Simulation summary

We ran r2SCAN meta-GGA on the (10-10) surface of Y2Cu6Al (space group P-3m1) (13.9 Å film) and found that its calculated band gap E_g is 0.00 eV.
We ran r²SCAN0 on a substitutional tantalum impurity at the lanthanum site in tetragonal VLaO4 (substitution level 1/6) and found that its calculated energy separation between the highest filled and lowest empty states is 3.530 eV, its net spin magnetic moment per cell is 2 μ_B and its largest local spin magnetic moment μ_spin is 0.753 μ_B.
We ran r2SCAN meta-GGA on a (010)-oriented surface of Cu2I3 (space group Cc, monoclinic) (thickness t = 6.1 Å) and found that its average nearest-neighbor distance is 2.505 Å, its slab thickness between the outermost nuclei is 4.341 Å and its min. internuclear distance is 2.480 Å.
We ran r2SCAN meta-GGA on a (110)-oriented surface of Ti2La2O7 (space group C2/m, monoclinic) (thickness t = 11.6 Å) and found that its electron affinity (EA) is 1.80 eV.
We ran HSE12s on the (11-20) surface of ZrHgS2 (space group R-3m) (7.2 Å film) (remark: doubtful: it includes the strain energy of another functional's geometry) and found that its surface energy σ is 0.50 J m-2.
When a substitutional aluminum impurity at the tin site in Sn2CuNi (space group P-3m1, trigonal) (substitution level 1/18) is calculated with r2SCAN meta-GGA, the energy of substitution is -0.02 eV.
When a substitutional tin impurity at the indium site in AlGa2InAs4 (space group P-42m, tetragonal) (substitution level 1/4) is calculated with SCAN+rVV10 (remark: doubtful: it includes the strain energy of another functional's geometry), the energy of substitution is 1.38 eV.
When the (11-20) surface of CsAcS2 (space group R3m) (4.4 Å film) is calculated with DFT (PBEsol), the surface energy σ is 0.50 J m-2.
We ran HSE06 hybrid DFT on a neutral Si vacancy (site 3 of 4) in Ge5Si7 (space group P-4m2) (48-atom cell) and found that its calculated energy separation between the highest filled and lowest empty states is 0.000 eV.
We ran HSE06 hybrid DFT on a substitutional antimony impurity at the phosphorus site in In4NPAs2 (space group Pmm2, orthorhombic) (substitution level 1/4) and found that its energy of substitution is 0.41 eV.
We ran r²SCAN+SOC on a (101)-oriented surface of ScLa4 (space group I4/mmm, tetragonal) (thickness t = 7.2 Å) and found that its calculated band gap E_g is 0.00 eV.
We ran BEEF-vdW on the (100) surface of TiVN (space group P4/nmm) (4.5 Å film) and found that its DOS within ~0.2 eV of E_F is 0.695 states/eV per atom.
When the (101) surface of RhPdBi4 (space group P4/mmm) (7.7 Å film) is calculated with HSE06 hybrid DFT, the work function is 4.24 eV.
We ran PET-OMAD-S (machine-learned potential) on the (10-10) surface of Ta3Nb3Pt2 (space group R32) (4.2 Å film) and found that its surface energy σ is 2.71 J m-2.
When TiSnS2Te2 (space group Imm2, orthorhombic) is calculated with optPBE-vdW, the average volume per atom is 29.1 A^3/atom.
When a substitutional indium impurity at the iron site in CuAl2-type FeGe2 (substitution level 1/8) is calculated with HSE06 hybrid DFT, the DOS within ~0.4 eV of E_F is 0.288 states/eV per atom, the spin polarization around the Fermi energy is 12.56 %, the net spin magnetic moment per cell is 15.34 μ_B and the largest local spin magnetic moment μ_spin is 2.897 μ_B.
When the neutral hydrogen interstitial in BiCd2AsO6 (space group Cmc2_1, orthorhombic) (40 atoms/cell) is calculated with r2SCAN meta-GGA, the maximum atomic displacement in the host lattice is 0.475 Å.
We ran HSE06 hybrid DFT on Ni2Cu2Fe2Pd (space group P-1, triclinic) and found that its net spin moment is 1.19 μB per atom.
When a (001)-oriented surface of MnTiO4 (space group P2/c, monoclinic) (thickness t = 9.7 Å) is calculated with HSE06 hybrid DFT (remark: not the ground state), the largest local spin magnetic moment μ_spin is 2.692 μ_B.
We ran DFT-LDA on a (11-20)-oriented surface of InCdRbCl6 (space group P312, trigonal) (thickness t = 13.3 Å) and found that its ionisation energy is 7.53 eV.
We ran DFT (PBEsol) on a neutral Sc-on-Rh antisite in Sc2Rh6B (space group Fm-3m) (36-atom cell) and found that its DOS within ~0.4 eV of E_F is 0.684 states/eV per atom.
We ran HSE12s on the (100) surface of MgNiSn2 (space group Cmmm) (4.6 Å film) and found that its work function is 4.20 eV.
When a neutral silver antisite on the palladium site in Ag4Pd2Ca (space group I4/mmm, tetragonal) (28 atoms/cell) is calculated with HISS, the DOS within ~0.4 eV of E_F is 0.241 states/eV per atom.
When Ti2ZrHfGe2 (space group Fmm2, orthorhombic) is calculated with DFT (PBEsol), the DOS within ~0.4 eV of E_F is 0.884 states/eV per atom and the alloy formation enthalpy from the I4/mmm parent compounds HfTiGe and ZrTiGe is 0.539 meV per atom.